First-principles data

According to r2SCAN on r2SCAN+rVV10 geometries, a surface Ir atom (bonded to O and 9 Ir, and to O of the adsorbate; 1.1 Å below the adsorbate-free surface's top heavy atom) beside intact adsorbed RuO4 on p(2×2)-O/Ir(111) (0.25 ML, fcc hollow) (areal coverage of 0.98 per square nanometer) (remark: a bond of the surface opens) has a Bader effective charge of iridium in the ground state of 0.44 e and a q_Bader(Ir) with the core hole (hole charge included) of 0.26 e.